Computed values

Compound & Space group & Theory & Result \\
\hline
Lu5Ru2O12 & C2/m & r2SCAN & electron DOS effective mass 9.6 m_e; electron effective density of states (Nc) at 300 K 7.4e+20 cm^-3; ΔE to next CB (same spin) 0.01 eV; m$_h$ 13 m_e; DOS effective mass m*$_{DOS}$ (holes) 9.4 m_e; valence-band effective DOS at 300 K 7.2e+20 cm^-3 \\
Ba2 Cu3 O8 Pb2 Y1 & P222$_1$, No. 17 & r2SCAN & electron DOS effective mass 1.6 m_e; electron effective density of states (Nc) at 300 K 5.1e+19 cm^-3; ΔE to next CB (same spin) 0.00 eV; m$_h$ 1.3 m_e; DOS effective mass m*$_{DOS}$ (holes) 3.5 m_e; valence-band effective DOS at 300 K 1.7e+20 cm^-3 \\
TlBS2 & R-3m & r2SCAN & electron DOS effective mass 1.9 m_e; electron effective density of states (Nc) at 300 K 6.8e+19 cm^-3; CB1–CB2 separation 0.40 eV; m$_h$ 2.4 m_e; DOS effective mass m*$_{DOS}$ (holes) 6.8 m_e; valence-band effective DOS at 300 K 4.4e+20 cm^-3 \\
LuSF & R-3m & r2SCAN & electron DOS effective mass 1.4 m_e; electron effective density of states (Nc) at 300 K 4.1e+19 cm^-3; CB1–CB2 separation 2.04 eV; m$_h$ 0.80 m_e; DOS effective mass m*$_{DOS}$ (holes) 1.4 m_e; valence-band effective DOS at 300 K 4.1e+19 cm^-3 \\
C$_{16}$H$_{15}$N$_3$O$_6$ & P1, No. 1 & r2SCAN+rVV10 & electron DOS effective mass 9.6 m_e; electron effective density of states (Nc) at 300 K 7.5e+20 cm^-3; CB1–CB2 separation 0.31 eV; m$_h$ 17 m_e; DOS effective mass m*$_{DOS}$ (holes) 9.9 m_e; valence-band effective DOS at 300 K 7.8e+20 cm^-3 \\
TlCo2O4 & P2/m & r2SCAN+U & electron DOS effective mass 1.1 m_e; electron effective density of states (Nc) at 300 K 2.9e+19 cm^-3; ΔE to next CB (same spin) 0.15 eV; m$_h$ 0.21 m_e; DOS effective mass m*$_{DOS}$ (holes) 0.42 m_e; valence-band effective DOS at 300 K 6.9e+18 cm^-3 \\
Cs2 Na1 O4 P1 & P2$_1$/m, No. 11 & r2SCAN & electron DOS effective mass 0.42 m_e; electron effective density of states (Nc) at 300 K 6.7e+18 cm^-3; CB1–CB2 separation 0.43 eV; m$_h$ 9.0 m_e; DOS effective mass m*$_{DOS}$ (holes) 15 m_e; valence-band effective DOS at 300 K 1.5e+21 cm^-3 \\
InCrVF6 & P312 & r2SCAN+U & electron DOS effective mass 2.6 m_e; electron effective density of states (Nc) at 300 K 1.1e+20 cm^-3; ΔE to next CB (same spin) 0.23 eV; energy of the opposite-spin conduction band minimum above the CBM 0.96 eV; DOS effective mass m*$_{DOS}$ (holes) 18 m_e; valence-band effective DOS at 300 K 2e+21 cm^-3 \\
N8 Pm5 Sm3 & R-3m, No. 166 & r2SCAN & electron DOS effective mass 0.41 m_e; electron effective density of states (Nc) at 300 K 6.6e+18 cm^-3; CB1–CB2 separation 0.00 eV; m$_h$ 0.45 m_e; DOS effective mass m*$_{DOS}$ (holes) 1.2 m_e; valence-band effective DOS at 300 K 3.3e+19 cm^-3 \\
O6 Rb3 Rh1 Sr2 & C2/m, No. 12 & r2SCAN & electron DOS effective mass 4.4 m_e; electron effective density of states (Nc) at 300 K 2.3e+20 cm^-3; ΔE to next CB (same spin) 0.04 eV; energy of the opposite-spin conduction band minimum above the CBM 1.72 eV; m$_h$ 9.7 m_e; DOS effective mass m*$_{DOS}$ (holes) 10 m_e \\
C₁₀H₁₄DyN₃O₁₀ & P1̄, No. 2 & r2SCAN+rVV10 & electron DOS effective mass 11 m_e; electron effective density of states (Nc) at 300 K 8.8e+20 cm^-3; CB1–CB2 separation 0.06 eV; DOS effective mass m*$_{DOS}$ (holes) 19 m_e; valence-band effective DOS at 300 K 2.1e+21 cm^-3; E(VB) − E(VB−1) 0.05 eV \\
Ca5 Co2 O12 Sc2 & C2, No. 5 & r2SCAN+U & electron DOS effective mass 6.3 m_e; electron effective density of states (Nc) at 300 K 4e+20 cm^-3; ΔE to next CB (same spin) 0.10 eV; m$_h$ 6.4 m_e; DOS effective mass m*$_{DOS}$ (holes) 7.4 m_e; valence-band effective DOS at 300 K 5e+20 cm^-3 \\